Calculated properties

1. Mg3 S1 Se2 (space group Immm, orthorhombic): HSE calculated minimum direct band gap 2.898 eV
2. Au4 In1 Sb2 Sn1 (space group I4/mmm, tetragonal), (100) surface plane, t_film = 8.5 Å: MS-B86bl (remark: doubtful) density of states N(E) averaged over approximately E_F ± 0.2 eV 0.410 states/eV per atom
3. VTeI (space group P21/m): HSE06+D3 maximum atom-resolved spin moment 2.233 Bohr magnetons
4. Mo4SSeTe6 (space group P1): HSE calculated maximum bandgap in the neighbourhood of the Fermi energy 0.775 eV, calculated energy of the lowest unoccupied state relative to the highest occupied state 0.775 eV
5. Ta3 V1 W4 (space group P4/mmm, tetragonal), (110) surface plane, t_film = 9.0 Å: HSE (remark: doubtful: it includes the strain energy of another functional's geometry) E_surf 3.16 J/m²
6. Ag4 Al3 Cu1 (space group P2/m, monoclinic): GGA-PBEsol density of states N(E) averaged over approximately E_F ± 0.4 eV 0.261 states/eV per atom
7. Al1 Co2 Ga1 Ni2 Ti2 (space group P4̄m2, tetragonal): BEEF-vdW density of states N(E) averaged over approximately E_F ± 0.4 eV 0.871 states/eV per atom, spin polarisation in the vicinity of the Fermi level -5.82 %, maximum atom-resolved spin moment 0.460 Bohr magnetons
8. chalcopyrite BeGeAs₂, (110) surface plane, t_film = 11.4 Å: r²SCAN ionization potential (IP) 5.25 eV